First-principles data

Cu2HgIn2S5 (Cm), (010) surface, 5.9 Å film / r2SCAN / γ_surf 0.55 J/m²
hexagonal diterbium trioxide, (0001) facet, 5.8 Å thick / PBEsol+SOC / γ_surf 0.86 J/m²
Hf-Zr compound HfZr2 (P6/mmm, no. 191), (10-10) facet, 8.6 Å thick / PET-OMAD-S (machine-learned potential) / γ_surf 1.98 J/m²
Sc-Hf-Ru-Co compound ScHfRuCo (F-43m, no. 216), (1 1 0) facet, 8.9 Å thick / PBEsol / γ_surf 2.22 J/m²
Zr-Ir-In compound ZrIr2In (I4/mmm, no. 139), (1 0 0) facet, 8.6 Å thick / HSE06 (remark: doubtful: it includes the strain energy of another functional's geometry) / γ_surf 2.17 J/m²
rubidium gold chloride Rb2AuCl (R-3m, no. 166), (10-10) facet, 8.1 Å thick / mBEEF (remark: doubtful: it includes the strain energy of another functional's geometry) / γ_surf 0.29 J/m²
Ti-Pt-Pd compound Ti2Pt2Pd (P4/mbm, no. 127), (1 0 0) facet, 7.3 Å thick / HSE06 (remark: doubtful: it includes the strain energy of another functional's geometry) / γ_surf 2.35 J/m²
lanthanum silver tin germanide La3Ag4Sn2Ge2 (C2/m, no. 12), (1 1 0) facet, 12.9 Å thick / r2SCAN+SOC (remark: doubtful: it includes the strain energy of another functional's geometry) / γ_surf 1.06 J/m²